First-principles data

LDA gives a Ba₂HgPSb(100) slab in P2₁/m, monoclinic (7.6 Å thick film) an ionization potential of 3.1 eV. r²SCAN gives a MgAg₂SiSSe₃(010) slab in Cm, monoclinic (12.2 Å thick film) an ionization potential of 5.9 eV. PBEsol predicts that the (11-20) surface of BaZnSn in P63/mmc (9.3 Å film) has an ionization potential of 3.2 eV. HSE06+D3(BJ) gives a sheet of In₂Sb₄Se₄Te₅ in Cm, monoclinic (2-layer-thick film) an ionization potential of 5.4 eV. r²SCAN gives an Ag₂TlAsS₄(100) slab in I222, orthorhombic (10.0 Å thick film) (remark: doubtful: the cells may differ in a second way, such as a distortion that only some of them made, so their differences needn't come from the stated change) an ionization potential of 5.4 eV. TM predicts that a CsLiCd₃O₄(010) slab in Cm, monoclinic (5.6 Å thick film) has an ionization potential of 4.5 eV. HSE06 gives a Pb₅SnS₆(010) slab in C2/m, monoclinic (18.7 Å thick film) an ionization potential of 4.2 eV. PBEsol+D3(BJ) predicts that a Rb₂SrSnTe₄(001) slab in I4̄2m, tetragonal (19.9 Å thick film) has an ionization potential of 5.0 eV. PBEsol gives an A-type La₂O₃(101̄1) slab (8.9 Å thick film) an ionization potential of 2.4 eV. r2SCAN+D3(BJ)-ATM gives an In₅NP₄(112̄0) slab in R3m, rhombohedral (8.1 Å thick film) an ionization potential of 5.5 eV. PBEsol gives a CaH₂F₄(010) slab in Fddd, orthorhombic (7.5 Å thick film) an ionization potential of 8.6 eV. r2SCAN+D3(BJ) gives a sheet of ScSe₂ an ionization potential of 6.4 eV. HSE06 gives the (110) surface of AuSnSb2 in I-42d (9.0 Å film) an ionization potential of 4.7 eV. HSE12s+SOC gives a sheet of Sn₃S₃Se₂Te in Cm, monoclinic (layer number N = 1) (remark: doubtful) an ionization potential of 6.0 eV. r²SCAN gives a SrSn₂Te₃(112̄0) slab in P3̄m1, trigonal (11.3 Å thick film) an ionization potential of 4.1 eV. r2SCAN+rVV10 predicts that an ordered In₀.₄Al₀.₆As(010) slab in Cm, monoclinic (6.2 Å thick film) has an ionization potential of 5.4 eV. PBEsol+D3 predicts that the (100) surface of AgHg2AlSe4 in I-42m (6.0 Å film) has an ionization potential of 5.8 eV. r²SCAN gives a Na₂ThAg₂Se₄(001) slab in C2/m, monoclinic (6.9 Å thick film) an ionization potential of 3.9 eV. optB88-vdW predicts that a sheet of WMoS₂Te₂ in P2/m, monoclinic (layer number N = 1) (remark: doubtful) has an ionization potential of 4.5 eV. When SnO (P4/nmm) is measured, the ionisation energy is 4.65 eV (film, p-type, measured in air, photoelectron spectroscopy in air). r²SCAN predicts that a SnO(010) slab in P2₁2₁2₁, orthorhombic (10.9 Å thick film) has an ionization potential of 5.1 eV. HSE06 predicts that the (010) surface of SrMg2CrN4 in Pmn21 (11.2 Å film) has an ionization potential of 4.6 eV. r2SCAN+rVV10 gives an InSeO₃F(100) slab in P2₁/m, monoclinic (8.4 Å thick film) an ionization potential of 7.9 eV. HISS gives a Cs₂GeCl₅Br(100) slab in I4mm, tetragonal (14.7 Å thick film) an ionization potential of 8.1 eV. r²SCAN predicts that a BeAg₂I₄(101) slab in I4̄2m, tetragonal (5.6 Å thick film) has an ionization potential of 6.2 eV. r2SCAN+rVV10 gives a BaPdS₂(110) slab in Cmcm, orthorhombic (17.0 Å thick film) an ionization potential of 3.6 eV. PBEsol predicts that a sheet of Hf₂ZrS₄Se₂ has an ionization potential of 6.0 eV. PBEsol gives a Cs₃K₂AgSb₂(112̄0) slab in R3̄m, rhombohedral (9.3 Å thick film) an ionization potential of 2.6 eV. HISS predicts that a sheet of ZrS2Br2 in P-1 (1 layer) has an ionization potential of 7.2 eV. PBEsol gives a (100) film of KNa₂VSe₄ (around 11 Å in thickness, indices relative to the ordered structure's axes, outermost Se exchanged for Te) an ionization potential of 5.4 eV. HSE06 predicts that a (001) film of CaO2 (about 14 Å thick, with Mg for the outermost Ca) has an ionization potential of 6.1 eV. PBEsol gives an ordered In₀.₂Ga₀.₈Sb(100) slab in I4̄, tetragonal (9.8 Å thick film) an ionization potential of 4.9 eV. r2SCAN+rVV10 gives a BaLaNiRuO₆(100) slab in I4̄, tetragonal (8.3 Å thick film) an ionization potential of 5.3 eV.